Computed values

r2SCAN+D3(BJ) gives the Sc5C(11-20) surface (R-3m) (film 4.9 angstroms in thickness) a work function of 3.15 eV.

PBEsol gives the Sr4ZnIn3(110) surface (P4/mmm) (film 11.1 angstroms in thickness) a work function of 2.84 eV.